{"compound": "Cr3TaS8", "space_group": "P-6m2, #187", "system": "double counting: fixed, bands: pbesol, kelvin: 600", "method": "PBEsol+DMFT at 600 K with a fixed double counting, paramagnetic", "DMFT-calculated electronic gap of the paramagnet [eV]": 0.0, "DMFT mass enhancement": 1.19, "DMFT Sommerfeld coefficient Cel/T per formula unit [mJ/(mol K²)]": 8.7, "long-lived local magnetic moment (DMFT) [μ_B]": 0.38, "largest instantaneous local magnetic moment along one axis from DMFT [μ_B]": 2.06}
{"compound": "NbVMn6", "space_group": "P4/mmm, #123", "system": "double counting: fixed, bands: r2scan, kelvin: 600", "method": "r²SCAN+DMFT at 600 K with a fixed double counting, paramagnetic", "DMFT-calculated electronic gap of the paramagnet [eV]": 0.0, "maximum single-axis long-lived local moment of the paramagnetic phase from DMFT [μ_B]": 2.99, "largest instantaneous local magnetic moment along one axis from DMFT [μ_B]": 3.34}
{"compound": "ordered Mg1.5Zn0.5Fe2Pd3Al3", "space_group": "Pmmm, #47", "system": "double counting: fixed, bands: r2scan, kelvin: 600", "method": "r²SCAN+DMFT at 600 K with a fixed double counting, paramagnetic", "DMFT-calculated electronic gap of the paramagnet [eV]": 0.0, "maximum single-axis long-lived local moment of the paramagnetic phase from DMFT [μ_B]": 0.70, "largest instantaneous local magnetic moment along one axis from DMFT [μ_B]": 1.76}
{"compound": "TaMn2Fe6", "space_group": "I41/amd, #141", "system": "double counting: fixed, bands: r2scan, kelvin: 600", "method": "r²SCAN+DMFT at 600 K with a fixed double counting, paramagnetic", "DMFT-calculated electronic gap of the paramagnet [eV]": 0.0, "largest instantaneous local magnetic moment along one axis from DMFT [μ_B]": 3.49}
{"compound": "MoN9", "space_group": "I4/m, #87", "system": "double counting: following, bands: r2scan, kelvin: 600", "method": "r²SCAN+DMFT at 600 K, paramagnetic", "DMFT-calculated electronic gap of the paramagnet [eV]": 0.0, "maximum single-axis long-lived local moment of the paramagnetic phase from DMFT [μ_B]": 0.10, "largest instantaneous local magnetic moment along one axis from DMFT [μ_B]": 1.50}
{"compound": "LiFe3Pd4Al8", "space_group": "Pm-3m, #221", "system": "double counting: fixed, bands: pbesol, kelvin: 600", "method": "PBEsol+DMFT at 600 K with a fixed double counting, paramagnetic", "DMFT-calculated electronic gap of the paramagnet [eV]": 0.0, "DMFT mass enhancement": 2.59, "DMFT Sommerfeld coefficient Cel/T per formula unit [mJ/(mol K²)]": 66.2, "maximum single-axis long-lived local moment of the paramagnetic phase from DMFT [μ_B]": 1.01, "largest instantaneous local magnetic moment along one axis from DMFT [μ_B]": 1.84}
{"compound": "Co3Pd4", "space_group": "I4/mmm, #139", "system": "double counting: fixed, bands: r2scan, kelvin: 600", "method": "r²SCAN+DMFT at 600 K with a fixed double counting, paramagnetic", "DMFT-calculated electronic gap of the paramagnet [eV]": 0.0, "maximum single-axis long-lived local moment of the paramagnetic phase from DMFT [μ_B]": 1.27, "largest instantaneous local magnetic moment along one axis from DMFT [μ_B]": 1.79}
{"compound": "NbV2Mn6", "space_group": "Fmmm, #69", "system": "double counting: fixed, bands: r2scan, kelvin: 600", "method": "r²SCAN+DMFT at 600 K with a fixed double counting, paramagnetic", "DMFT-calculated electronic gap of the paramagnet [eV]": 0.0, "maximum single-axis long-lived local moment of the paramagnetic phase from DMFT [μ_B]": 1.22, "largest instantaneous local magnetic moment along one axis from DMFT [μ_B]": 2.37}
{"compound": "Ni3AuH", "space_group": "Pm-3m, #221", "system": "double counting: fixed, bands: pbesol, kelvin: 600", "method": "PBEsol+DMFT at 600 K with a fixed double counting, paramagnetic", "DMFT-calculated electronic gap of the paramagnet [eV]": 0.0, "DMFT mass enhancement": 1.97, "DMFT Sommerfeld coefficient Cel/T per formula unit [mJ/(mol K²)]": 21.2, "maximum single-axis long-lived local moment of the paramagnetic phase from DMFT [μ_B]": 0.26, "largest instantaneous local magnetic moment along one axis from DMFT [μ_B]": 1.01}
{"compound": "Mn2Fe5GaN8", "space_group": "I-4m2, #119", "system": "double counting: fixed, bands: r2scan, kelvin: 600", "method": "r²SCAN+DMFT at 600 K with a fixed double counting, paramagnetic", "DMFT-calculated electronic gap of the paramagnet [eV]": 0.0, "maximum single-axis long-lived local moment of the paramagnetic phase from DMFT [μ_B]": 0.98, "largest instantaneous local magnetic moment along one axis from DMFT [μ_B]": 2.17}
{"compound": "NiCoSe4", "space_group": "P2/m", "system": "double counting: fixed, bands: r2scan, kelvin: 600", "method": "r²SCAN+DMFT at 600 K with a fixed double counting, paramagnetic", "DMFT-calculated electronic gap of the paramagnet [eV]": 0.0, "maximum single-axis long-lived local moment of the paramagnetic phase from DMFT [μ_B]": 0.54, "largest instantaneous local magnetic moment along one axis from DMFT [μ_B]": 1.44}
{"compound": "Ta3Mn3C", "space_group": "P4/mmm, #123", "method": "PBEsol+DMFT at 600 K with a fixed double counting, paramagnetic", "DMFT-calculated electronic gap of the paramagnet [eV]": 0.0, "DMFT mass enhancement": 1.43, "DMFT Sommerfeld coefficient Cel/T per formula unit [mJ/(mol K²)]": 18.8, "instantaneous local moment (DFT+DMFT) [μ_B]": 1.94, "long-lived local magnetic moment (DMFT) [μ_B]": 0.49}
{"compound": "Co3Ga2", "space_group": "P4/mmm, #123", "method": "r²SCAN+DMFT at 600 K with a fixed double counting, paramagnetic", "DMFT-calculated electronic gap of the paramagnet [eV]": 0.0, "largest instantaneous local magnetic moment along one axis from DMFT [μ_B]": 1.73, "maximum single-axis long-lived local moment of the paramagnetic phase from DMFT [μ_B]": 1.25}
{"compound": "Fe2CuAl2", "space_group": "I4/mmm, #139", "system": "double counting: fixed, bands: pbesol, kelvin: 600", "method": "PBEsol+DMFT at 600 K with a fixed double counting, paramagnetic", "DMFT-calculated electronic gap of the paramagnet [eV]": 0.0, "DMFT mass enhancement": 3.34, "DMFT Sommerfeld coefficient Cel/T per formula unit [mJ/(mol K²)]": 87.5, "maximum single-axis long-lived local moment of the paramagnetic phase from DMFT [μ_B]": 1.42, "largest instantaneous local magnetic moment along one axis from DMFT [μ_B]": 2.13}
{"compound": "ruthenium monoboride (RuB)", "space_group": "P-6m2, #187", "method": "r²SCAN+DMFT at 600 K with a fixed double counting, paramagnetic", "DMFT-calculated electronic gap of the paramagnet [eV]": 0.0, "DMFT mass enhancement": 1.11, "DMFT Sommerfeld coefficient Cel/T per formula unit [mJ/(mol K²)]": 1.3, "largest instantaneous local magnetic moment along one axis from DMFT [μ_B]": 1.49, "maximum single-axis long-lived local moment of the paramagnetic phase from DMFT [μ_B]": 0.00}
{"compound": "V3Mn4C5", "space_group": "P-3m1, #164", "system": "double counting: fixed, bands: r2scan, kelvin: 600", "method": "r²SCAN+DMFT at 600 K with a fixed double counting, paramagnetic", "DMFT-calculated electronic gap of the paramagnet [eV]": 0.0, "maximum single-axis long-lived local moment of the paramagnetic phase from DMFT [μ_B]": 1.46, "largest instantaneous local magnetic moment along one axis from DMFT [μ_B]": 2.38}
{"compound": "Th2V3Tc", "space_group": "R-3m, #166", "system": "double counting: fixed, kelvin: 600", "method": "PBEsol+DMFT at 600 K with a fixed double counting, paramagnetic", "DMFT-calculated electronic gap of the paramagnet [eV]": 0.0, "DMFT mass enhancement": 1.30, "DMFT Sommerfeld coefficient Cel/T per formula unit [mJ/(mol K²)]": 21.3, "maximum single-axis long-lived local moment of the paramagnetic phase from DMFT [μ_B]": 0.40, "largest instantaneous local magnetic moment along one axis from DMFT [μ_B]": 1.98}
{"compound": "NiPd2", "space_group": "P4/mmm, #123", "method": "PBEsol+DMFT at 600 K with a fixed double counting, paramagnetic", "DMFT-calculated electronic gap of the paramagnet [eV]": 0.0, "DMFT mass enhancement": 1.90, "DMFT Sommerfeld coefficient Cel/T per formula unit [mJ/(mol K²)]": 33.2, "largest instantaneous local magnetic moment along one axis from DMFT [μ_B]": 1.08, "maximum single-axis long-lived local moment of the paramagnetic phase from DMFT [μ_B]": 0.60}
{"compound": "Hf5TiC5", "space_group": "C2/m", "method": "PBEsol+DMFT at 600 K with a fixed double counting, paramagnetic", "DMFT-calculated electronic gap of the paramagnet [eV]": 0.0, "DMFT mass enhancement": 1.01, "DMFT Sommerfeld coefficient Cel/T per formula unit [mJ/(mol K²)]": 7.9, "largest instantaneous local magnetic moment along one axis from DMFT [μ_B]": 1.49, "maximum single-axis long-lived local moment of the paramagnetic phase from DMFT [μ_B]": 0.04}
{"compound": "TiVN2", "space_group": "R-3m", "system": "j: 0.3, double counting: following, bands: r2scan, kelvin: 600", "method": "r²SCAN+DMFT at 600 K with J = 0.3 eV, paramagnetic", "DMFT-calculated electronic gap of the paramagnet [eV]": 0.0}
{"compound": "La3Ni26", "space_group": "P-3m1, #164", "system": "double counting: fixed, bands: r2scan, kelvin: 600", "method": "r²SCAN+DMFT at 600 K with a fixed double counting, paramagnetic", "DMFT-calculated electronic gap of the paramagnet [eV]": 0.0, "maximum single-axis long-lived local moment of the paramagnetic phase from DMFT [μ_B]": 0.25, "largest instantaneous local magnetic moment along one axis from DMFT [μ_B]": 1.02}
{"compound": "LiMn3", "space_group": "Fm-3m, #225", "system": "double counting: fixed, bands: pbesol, kelvin: 600", "method": "PBEsol+DMFT at 600 K with a fixed double counting, paramagnetic", "DMFT-calculated electronic gap of the paramagnet [eV]": 0.0, "maximum single-axis long-lived local moment of the paramagnetic phase from DMFT [μ_B]": 3.62, "largest instantaneous local magnetic moment along one axis from DMFT [μ_B]": 3.74}
{"compound": "MnHfTi4N5", "space_group": "P4/nmm, #129", "system": "double counting: following, bands: pbesol, kelvin: 600", "method": "PBEsol+DMFT at 600 K, paramagnetic", "DMFT-calculated electronic gap of the paramagnet [eV]": 0.0}
{"compound": "ZrNb3Fe6Ga2", "space_group": "P3m1, #156", "system": "double counting: fixed, bands: r2scan, kelvin: 600", "method": "r²SCAN+DMFT at 600 K with a fixed double counting, paramagnetic", "DMFT-calculated electronic gap of the paramagnet [eV]": 0.0, "maximum single-axis long-lived local moment of the paramagnetic phase from DMFT [μ_B]": 1.08, "largest instantaneous local magnetic moment along one axis from DMFT [μ_B]": 2.04}